According to r2SCAN, a (112̄1)-oriented surface of hexagonal Nb₂Mn₃Al (space group P6₃/mmc, no. 194) has a surface energy γ of 2.3 J m⁻². At the r2SCAN+rVV10 level, a (101̄1)-oriented surface of rhombohedral Li₈As₂Se (space group R3̄m, no. 166) shows a surface energy γ of 0.5 J m⁻². At the r2SCAN+rVV10 level, the (101) surface of Pb3SnO5 (space group P21) shows a surface energy γ of 0.5 J m⁻². According to r2SCAN, a (110)-oriented surface of cubic AgCdSb (space group F4̄3m, no. 216) has a surface energy γ of 0.6 J m⁻². According to r2SCAN, the (010) surface of ScRhSi2 (space group Pnma) has a surface energy γ of 1.8 J m⁻². According to r2SCAN, a (001)-oriented surface of monoclinic Zn₁₇FeW₁₈N₃₆ (space group C2/m, no. 12) has a surface energy γ of 1.9 J m⁻². According to r2SCAN, the (31-1) surface of ScMoN2 (space group C2/m) has a surface energy γ of 1.4 J m⁻². According to r2SCAN, the (11-20) surface of W5N6 (space group P63/mcm) has a surface energy γ of 2.8 J m⁻². According to r2SCAN, a (101)-oriented surface of triclinic Ca₁₀AlTi₈NbSi₁₀O₅₀ (space group P1̄, no. 2) has a surface energy γ of 1.0 J m⁻². According to r2SCAN+rVV10, a (100)-oriented surface of double perovskite Ba₂YbTaO₆ has a surface energy γ of 1.4 J m⁻². At the r2SCAN level, a (110)-oriented surface of Heusler CuAuZn₂ shows a surface energy γ of 1.1 J m⁻². At the r2SCAN level, a (103)-oriented surface of tetragonal MgNiIn₄ (space group I4/mcm, no. 140) (NM calculation) shows a surface energy γ of 0.6 J m⁻². According to optB86b-vdW, a (102̄)-oriented surface of monoclinic TiTe₃ (space group P2₁/m, no. 11) has a surface energy γ of 0.3 J m⁻². At the r2SCAN level, the (20-21) surface of LaCu2Ga3 (space group P6/mmm) shows a surface energy γ of 1.1 J m⁻². At the r2SCAN+rVV10 level, a (023)-oriented surface of orthorhombic K₄BaI₆ (space group Cmcm, no. 63) (remark: may be polar) shows a surface energy γ of 0.3 J m⁻². At the r2SCAN level, a (001)-oriented surface of tetragonal ThIr₂Si₂ (space group P4/nmm, no. 129) shows a surface energy γ of 1.9 J m⁻². According to r2SCAN, the (131) surface of Hf2TiO6 (space group P21/c) has a surface energy γ of 1.3 J m⁻². According to r2SCAN+rVV10, the (130) surface of Sc4SbS2 (space group Cmcm) has a surface energy γ of 1.0 J m⁻². According to r2SCAN+rVV10, the (12-32) surface of Bi3In3S8 (space group R-3m) has a surface energy γ of 0.3 J m⁻². At the r2SCAN level, the (210) surface of IrO2 (space group Pa-3) shows a surface energy γ of 2.2 J m⁻². At the r2SCAN level, a (101)-oriented surface of orthorhombic LaNiAg (space group Pnma, no. 62) (NM calculation) shows a surface energy γ of 1.0 J m⁻². At the r2SCAN+rVV10 level, the (100) surface of ZnInAlS4 (space group I-4) shows a surface energy γ of 0.7 J m⁻². At the r2SCAN level, a (112̄0)-oriented surface of 6H-SiC shows a surface energy γ of 3.1 J m⁻². Experiment gives SiC (hexagonal, P63mc) a mean surface energy of 3 J/m². At the PBEsol level, a (110)-oriented surface of tetragonal ZrAuGa₂ (space group P4/mmm, no. 123) shows a surface energy γ of 1.6 J m⁻². According to r2SCAN, a (112̄0)-oriented surface of hexagonal Er₆MnBi₂ (space group P6̄2m, no. 189) has a surface energy γ of 1.0 J m⁻². At the r2SCAN+rVV10 level, a (202̄1)-oriented surface of hexagonal Sc₄AsTe₃ (space group P6₃/mmc, no. 194) shows a surface energy γ of 1.0 J m⁻². According to r2SCAN, a (010)-oriented surface of orthorhombic Nb₁₅SiB₁₆ (space group Cmm2, no. 35) has a surface energy γ of 3.0 J m⁻². At the r2SCAN level, a (100)-oriented surface of cubic Ti₃ON₃ (space group I4̄3m, no. 217) shows a surface energy γ of 1.1 J m⁻². At the r2SCAN level, a (131̄)-oriented surface of monoclinic Cu₂GeSeS₂ (space group Cc, no. 9) (remark: may be polar) shows a surface energy γ of 0.5 J m⁻². According to PBEsol, a (114)-oriented surface of tetragonal Nb₅Si₃ (space group I4/mcm, no. 140) has a surface energy γ of 2.7 J m⁻². According to r2SCAN, a (110)-oriented surface of tetragonal Cu₂MgO₄ (space group I4₁/a, no. 88) has a surface energy γ of 1.4 J m⁻². At the r2SCAN+U+rVV10 level, the (001) surface of CrO2 (space group Pnma) shows a surface energy γ of 1.0 J m⁻².